| formula | system | method | remark | energy of the segregated solute minus that of the solute on a substitutional site in bulk CuAl₂ [eV] |
|---|---|---|---|---|
| Ge-for-Cu substitution at the (211) twin boundary in θ-CuAl₂ | on the Cu site under the strongest compression, 1 solute/0.74 nm² | r²SCAN | not checked against measurements | 0.05 |
| θ-CuAl₂(001)/WC-type TaN(0001) coincidence interface with Al and N terminations respectively, Mn on an Al site | on the most open Al position, 1 solute per 1.08 nm², 3:15 surface-cell ratio, 15° in-plane rotation, TaN under 0.1% and -3.7% strain | r²SCAN | not checked against measurements; an idealized interface, with no sites tried inside the TaN | -0.41 |